First-principles data

t-ZrO2:Sr (P42/nmc) with 3.12% Sr on the cation sublattice and 1.56% charge-compensating V_O on the O sublattice (Zr31SrO63 SQS supercell, one configuration, matched to the polar phase's (111) plane at -3% biaxial strain, own lowest-energy orientation) was studied in r2SCAN+rVV10 (remark: the tetragonal cell is distorted, and is tetragonal only on average), where its density equals 5.914 g/cm³ and its effective polar phonon frequency equals 188 cm-1. Within r2SCAN+rVV10, vacancy-compensated La-doped Hf0.75Zr0.25O2 (monoclinic, P21/c) with 6.25% La on cation sites and 1.56% vacancies on O sites (fully relaxed, single Hf23Zr7La2O63 SQS) is found to have a density of 8.954 g/cm³ and an effective polar phonon frequency of 333 cm-1. Within r2SCAN+rVV10, monoclinic (P21/c) Hf0.5Zr0.5O2 with Al on 12.5% of the cation sites, Ce on 6.25% of the cation sites and compensating vacancies on 3.12% of the O sites (stress-free, one quasi-random Hf13Zr13Al4Ce2O62 cell) is found to have a density of 7.393 g/cm³ and an effective polar phonon frequency of 333 cm-1. Within rev-vdW-DF2, solid Zr(C5H4Me)2Cl2 (molecular crystal, space group Pnma, 4 formula units per primitive cell, hypothetical packing copied from the Hf analogue) is found to have a density of 1.764 g/cm³, a shortest lattice constant of 6.464 Å, a middle lattice constant of 12.167 Å, a longest lattice constant of 15.338 Å and a lowest optical phonon wavenumber at Γ of 25 cm-1. solid Ti(C6H6NO)2(OiPr)2 (C6H6NO has SMILES [O-]Cc1ccccn1) (molecular crystal, space group P21/c, Z = 4 in the primitive cell) was studied in rev-vdW-DF2, where its density equals 1.306 g/cm³ and its lattice constant along the unique axis equals 14.363 Å. the tetragonal P42/nmc phase of ZrO2 with Gd (6.25% of cation sites) and Ge (3.12% of cation sites), charge-balanced by vacancies on 1.56% of the O sublattice (fully relaxed, single Zr29Gd2GeO63 SQS) was studied in r2SCAN+rVV10, where its density equals 6.215 g/cm³ and its effective polar phonon frequency equals 247 cm-1. Within r2SCAN+rVV10, Y–Ce co-doped polar o-phase Hf0.5Zr0.5O2 (Pca2_1) with Y on 6.25% and Ce on 3.12% of cation sites, compensated by vacancies on 1.56% of O sites (fully relaxed, single Zr15Hf14Y2CeO63 SQS) is found to have a density of 7.910 g/cm³ and an effective polar phonon frequency of 298 cm-1. oxygen-deficient m-Hf0.5Zr0.5O2, S.G. P21/c, 1.56% of the oxygen sublattice vacant without charge compensation (Hf16Zr16O63 SQS supercell, one configuration, matched to the polar phase's (001) plane at -2% biaxial strain, own lowest-energy orientation) was studied in r2SCAN+rVV10, where its density equals 8.233 g/cm³ and its effective polar phonon frequency equals 369 cm-1. Within DFT (PBEsol), a random distribution of Si on the Zr sublattice of orthorhombic SiZr (#63) (12% of Zr sites, equivalent to 6.2 per 100 total lattice sites) (remark: many defects may have changed form on relaxing; not fully relaxed) is found to have a density of 5.37 g/cm³ and a volume change from the perfect crystal with as many sites (uncertain by 0.5 points or more) of -0.2 %. Within rev-vdW-DF2, solid Zr(C8H13O3)4 (C8H13O3 has SMILES CC([O-])=CC(=O)OC(C)(C)C) (molecular crystal, space group I41/a, Z = 2 in the primitive cell) is found to have a density of 1.337 g/cm³, a lattice constant a of 18.299 Å, a lattice constant c of 10.680 Å and a lowest optical phonon wavenumber at Γ of 25 cm-1. Within DFT (PBEsol), N atoms dispersed at random in the lattice interstices of hexagonal Ti (#194) (N_defects/N_sites = 3.1/100) is found to have a density of 4.76 g/cm³ and a volume change from the perfect crystal with as many sites (uncertain by 0.5 points or more) of 0.8 %. solid La(C8H17N2)3 (C8H17N2 has SMILES CC[N-]C(C)=NC(C)(C)C) (molecular solid, space group: P21/c, formula units per primitive cell: 4, packing: hypothetical, from the Gd analog) was studied in rev-vdW-DF2, where its density equals 1.316 g/cm³ and its lattice constant along the unique axis equals 19.539 Å.